Simulation summary

Formula & Symmetry & Case & Theory & Depth of empty surface states below the conduction band minimum [eV] & Average surface stress (f$_{xx}$ + f$_{yy}$)/2 (positive in tension) [N/m] \\
\hline
(10-13)-oriented PtP$_{2}$O$_{6}$F$_{2}$ surface & P-3 & F termination above half a plane of O, P (out of PtP$_{2}$), half a plane of O, F, O, half a plane of O, PtP (out of PtP$_{2}$), half a plane of O, F, O, O and 2 O & r2SCAN+rVV10 & 0.30 & 0.2 \\
laurionite (lead hydroxide chloride) & - & (001) face, Cl termination above H & r2SCAN meta-GGA & 0.12 & 0.1 \\
(100)-oriented Zn$_{2}$Ge$_{2}$AsP$_{3}$ surface & C2 & half a plane of P termination above ZnGe & r2SCAN meta-GGA & 0.55 & 1.0 \\
(10-14)-oriented AgRuO$_{3}$ surface & R-3 & O termination above O and RuO & r2SCAN meta-GGA & 0.11 & 0.6 \\
(001)-oriented strontium cobalt tungstate surface & P-1 & half a plane of Co termination above O & r2SCAN+U & 0.42 & -1.4 \\
arsenopyrite (iron sulfarsenide) & - & (100) face, As termination above Fe & r2SCAN meta-GGA & 0.55 & 0.8 \\
(001)-oriented monoclinic sodium antimony disulfide surface & - & NaSbS$_{2}$ termination above NaSbS$_{2}$ & r2SCAN meta-GGA & 0.34 & 0.5 \\
Y2Co(SO4)2(TeO3)2 & P-1 & (001) surface, ending in Y over O & r2SCAN+U & 0.35 & 0.8 \\